DFT results

compound; space group; case; method; result; experimental value
ruthenium osmium oxide RuOs₂O₆; P4₂/mnm, no. 136; -; r2SCAN; bulk modulus B 290 GPa; -
HB₃O₅; P2₁, no. 4; -; r2SCAN; "mass density 3.00 g/cm^3; energy above the convex hull of competing phases 50 meV/atom; cohesive energy of the solid 6.16 eV atom⁻¹"; -
lithium niobium phosphide Li₅NbP₃; Imm2, no. 44; double counting: fixed, bands: r2scan, kelvin: 600; r2SCAN+DMFT at 600 K with a fixed double counting; share of the density of states projected onto magnetic ions at the poorer gap edge in dynamical mean-field theory (0 if there is no gap or a wide band sets it) 0.00 %; -
moganite-type AlPO₄; -; -; r2SCAN; bulk modulus B 23 GPa; AlPO4 (berlinite, P3121): bulk modulus = 36 GPa (single crystal, isothermal, pressure derivative assumed 4, static compression)
intermetallic Hf₅ZrNb₂Mn₁₁; Pm, no. 6; -; r2SCAN; cell volume per atom 16.4 A^3/atom; -
yttrium tungsten nitride Y₃WN₅; P3₁21, no. 152; -; r2SCAN; "mass density 6.69 g/cm^3; energy above the convex hull of competing phases 103 meV/atom; cohesive energy of the solid 6.37 eV atom⁻¹"; -
palladium telluride Pd₃Te₂; R32, no. 155; -; the RPA on formation and cohesion (on r2SCAN's orbitals); "formation energy E_f at the RPA level -0.37 eV atom⁻¹; E_coh (RPA) 3.40 eV atom⁻¹"; -
FeCoIr2; I-4m2; (101) surface; r2SCAN; surface formation energy 2.40 J/m^2; -
barium manganese tantalum oxide BaMnTaO₅; C2/m, no. 12; -; r2SCAN+U; calculated Eg 0.82 eV; -
SrYCuFeO₅; P4mm, no. 99; -; r2SCAN+U; "mass density 5.58 g/cm^3; energy above the convex hull of competing phases 10 meV/atom"; -
V₃SiC₂; P6₃/mmc, no. 194; -; r2SCAN; total magnetic moment per atom 0.00 Bohr magnetons per atom; -
K₂Nb₃AsO₁₁; P1, no. 1; -; a learned potential, on a structure that the potential relaxed and DFT didn't; "V_MLIP (MLIP-relaxed geometry, not DFT-relaxed) 11.71 A^3/atom; E_f (MLIP energy and geometry, not DFT-relaxed) -2.484 eV atom⁻¹; ΔE_MLIP vs. competing phases (MLIP-relaxed, not DFT-relaxed) 57 meV/atom"; -
bixbyite-type Cr₂O₃; -; -; r2SCAN+U; "maximum local magnetic moment 2.49 Bohr magnetons; volume magnetization μ0M 1.39 T; energy by which FM order is favored over the best competing order 4.9 meV per magnetic atom"; Cr2O3 (corundum, R-3c): ordered moment = 2.76 μB (for Cr, extrapolated to 0 K)
intermetallic Cu₂AgIn₃; Cmmm, no. 65; -; r2SCAN; total magnetic moment per atom 0.00 Bohr magnetons per atom; -
nickel molybdenum nitride NiMoN₂; P6₃/mmc, no. 194; double counting: following, bands: r2scan, kelvin: 600; r2SCAN+DMFT at 600 K; share of the density of states projected onto magnetic ions at the poorer gap edge in dynamical mean-field theory (0 if there is no gap or a wide band sets it) 33 %; -
intermetallic Y₆Fe₃Ni; R3̄m, no. 166; -; r2SCAN; total magnetic moment per atom 0.00 Bohr magnetons per atom; -
As2TeSe2; R-3m; -; r2SCAN+D4; total magnetic moment per atom 0.00 Bohr magnetons per atom; -
lithium magnesium iron arsenide Li₃MgFe₄As₄; Pmm2, no. 25; -; r2SCAN; cell volume per atom 15.8 A^3/atom; -
indium fluoride InF₃; R3̄c, no. 167; no spin; r2SCAN+U; heat of formation -2.82 eV atom⁻¹; InF3 (R-3c): formation enthalpy = -1189 kJ/mol
lanthanum gadolinium oxide La₅GdO₈; P3m1, no. 156; -; HSE06; calculated direct band gap 1.16 eV; -
iron gallium germanide FeGaGe₂; R3̄m, no. 166; -; r2SCAN; calculated Eg 0.00 eV; -
intermetallic Mn₂NbAl; Fm3̄m, no. 225; -; r2SCAN; "maximum local magnetic moment 3.30 Bohr magnetons; volume magnetization μ0M 1.01 T; magnitude of the spin polarisation P at the Fermi energy 2 %; energy by which FM order is favored over the best competing order 120 meV per magnetic atom"; -
chromium gallium silicide Cr₂Ga₃Si; P4/mmm, no. 123; -; r2SCAN; heat of formation 0.05 eV atom⁻¹; -
vanadium tungsten oxide V₂W₂O₉; R3̄c, no. 167; -; r2SCAN; heat of formation -2.43 eV atom⁻¹; -
intermetallic BaCaPb₂Sn₂; R3̄m, no. 166; -; r2SCAN; cell volume per atom 35.4 A^3/atom; -
Sn4SeS3; R3; -; r2SCAN+rVV10; "mass density 5.15 g/cm^3; energy above the convex hull of competing phases 50 meV/atom; cohesive energy of the solid 3.69 eV atom⁻¹"; -
Nb₂SiO₅; C2/m, no. 12; -; r2SCAN+rVV10; calculated direct band gap 1.13 eV; -
manganese oxide MnO₂; Pbcn, no. 60; (110) surface; r2SCAN+U; surface formation energy 1.16 J/m^2; -
intermetallic CaZnSn₂; R3m, no. 160; -; r2SCAN; cell volume per atom 26.7 A^3/atom; -
intermetallic Co₂IrBi; P2₁/m, no. 11; -; r2SCAN+rVV10; heat of formation 0.26 eV atom⁻¹; -
AlSn₂Se₅F; Pmm2, no. 25; -; r2SCAN+rVV10; heat of formation -1.01 eV atom⁻¹; -
HgGe2Bi2; C2/m; -; r2SCAN+rVV10; calculated Eg 0.00 eV; -